Computed values

We ran r2SCAN on HfZrMo4 in F-43m and found that its logarithmic mean energy of the phonons that couple in r2SCAN is 18.7 meV and its product of λ and the phonons' mean square energy in r2SCAN is 126 meV².
We ran r2SCAN on 211 MAX phase AlCNb₂ and found that its logarithmic mean energy of the phonons that couple in r2SCAN is 26.8 meV, its London penetration depth without defects in r2SCAN is 48 nm, its coherence length without defects in r2SCAN is 4264 nm and its product of λ and the phonons' mean square energy in r2SCAN is 500 meV².
When MoRu₃Y₂ in P6₃/mmc, No. 194 is calculated with r2SCAN, the logarithmic mean energy of the phonons that couple in r2SCAN is 14.5 meV, the London penetration depth without defects in r2SCAN is 75 nm, the coherence length without defects in r2SCAN is 58 nm, the spread of the superconducting gap over the Fermi surface in r2SCAN is 89 % and the product of λ and the phonons' mean square energy in r2SCAN is 186 meV².
We ran r2SCAN on C₂Nb₂V in R-3m, No. 166 and found that its logarithmic mean energy of the phonons that couple in r2SCAN is 31.6 meV, its London penetration depth without defects in r2SCAN is 48 nm, its coherence length without defects in r2SCAN is 1218 nm and its product of λ and the phonons' mean square energy in r2SCAN is 715 meV².
When SrNb7O9 in P4/mmm is calculated with r2SCAN, the logarithmic mean energy of the phonons that couple in r2SCAN is 25.8 meV, the London penetration depth without defects in r2SCAN is 76 nm, the coherence length without defects in r2SCAN is 4360 nm and the product of λ and the phonons' mean square energy in r2SCAN is 379 meV².
We ran r2SCAN on HfP in Fm-3m and found that its logarithmic mean energy of the phonons that couple in r2SCAN is 11.8 meV, its London penetration depth without defects in r2SCAN is 37 nm, its coherence length without defects in r2SCAN is 134 nm, its spread of the superconducting gap over the Fermi surface in r2SCAN is 58 % and its product of λ and the phonons' mean square energy in r2SCAN is 258 meV².
When C₃Hf₄N in R-3m, No. 166 is calculated with r2SCAN, the logarithmic mean energy of the phonons that couple in r2SCAN is 36.6 meV and the product of λ and the phonons' mean square energy in r2SCAN is 833 meV².